Calculated properties

r2SCAN+rVV10 gives tetragonal ZrO₂:Ti (P42/nmc, Ti at 6.25% of cations) (clamped to the polar phase's (111) plane at -3% biaxial strain, in its own lowest orientation, one quasi-random Zr30Ti2O64 cell) (remark: this method missed its lab check; the tetragonal cell is distorted, and is tetragonal only on average) a ΔE vs. polar Pca21 film of -40.3 meV per formula unit.
r2SCAN predicts that Gd substituting for C (Gd_C) in 4H-SiC (on the 2a site with 4 Si neighbours at a mean 1.89 Å) has a net atomic charge of Gd from Bader analysis, defect charge state -1 of 1.20 e.